First-principles data

compound & symmetry & case & functional & remark & result \\
\hline
orthorhombic C$_{6}$H$_{2}$Br$_{2}$N$_{2}$O & P2$_{1}$2$_{1}$2$_{1}$, #19 & at 2 GPa & rVV10 & doubtful & hole effective mass m$_{h}$* harmonically averaged over directions 6.370 m0 \\
orthorhombic Ga$_{4}$InAlCu$_{2}$La$_{2}$ & Pmm2, #25 & - & r²SCAN & - & bulk modulus K 84 GPa \\
trigonal BaFeRhO$_{6}$ (barium iron rhodium oxide) & P312, #149 & at 4.5 GPa & r²SCAN & doubtful & volume 13.4 Å^3/atom \\
triclinic C$_{4}$H$_{6}$N$_{4}$O$_{3}$S$_{2}$ & P-1, #2 & -1.5% biaxial strain in the (100) plane & DD-r²SCANH & - & calculated lowest direct band-gap energy E$_{dir}$ 6.207 eV \\
monoclinic VKSe$_{2}$O$_{8}$ & C2/m, #12 & - & SCAN & - & magnetization M 0.17 μB per atom \\
Pt2S3 & R-3m & at 3 GPa & r²SCAN+D3(BJ) & - & volume 16.9 Å^3/atom \\
MgGe2 & P6/mmm & - & HSE06 & doubtful: it relaxed to a cell whose proportions differ from the given one's by over 8% & volume 18.8 Å^3/atom \\
rhombohedral COSe & R3m, #160 & - & TASK & - & hole effective mass m$_{h}$* harmonically averaged over directions 3.404 m0 \\
monoclinic Cd$_{2}$Al$_{3}$GaSe$_{8}$ (cadmium aluminum gallium selenide) & C2, #5 & - & PBEsol & - & volume 25.3 Å^3/atom \\
tetragonal HfTa$_{2}$Zn$_{3}$ intermetallic & P4/mmm, #123 & - & PET-OMat-S (machine-learned potential) & - & E$_{form}$ 0.05 eV/atom \\
orthorhombic Fe$_{5}$RuPd$_{4}$ intermetallic & Cmmm, #65 & -1% biaxial strain in the (100) plane & r²SCAN & - & magnetization M 1.72 μB per atom \\
hexagonal Co$_{2}$BC & P-6m2, #187 & - & PBEsol+DMFT & - & maximum dynamically screened moment of a d shell in the paramagnetic state 0.140 μ_B; largest instantaneous d-electron local moment 1.465 μ_B; quasiparticle mass enhancement 1.251 \\